Within transition-state theory on ωB97M-V//r2SCAN+rVV10, MoF6 adsorbed on OH-terminated monoclinic HfO₂(-111) (2.3 terminal and 2.3 bridging OH nm⁻²) (1.31 nm² slab cell, gas phase at 10 Pa) (remark: not checked against measurements; includes a rearrangement of the surface; the adsorbed molecule has a nearly broken bond; the reference surface relaxed to a lower form) is found to have a log10 of the equilibrium fractional coverage by the intact molecule, ignoring reactions (250 °C) of 0.0.

Within transition-state theory on optB88-vdW//r2SCAN+rVV10, H2 adsorbed on a full inhibitor layer of 1,3-dimethylimidazol-2-ylidene (bound by IMe → C5H7N2* + ½ H2; 3.4 per nm²) on clean (110) surface of tungsten (1.48 nm² slab cell, gas phase at 10 Pa) (remark: r2SCAN+rVV10 missed its lab check on layers' densities and losses) is found to have a log10 of the equilibrium fractional coverage by the intact molecule, ignoring reactions (250 °C) of -7.2.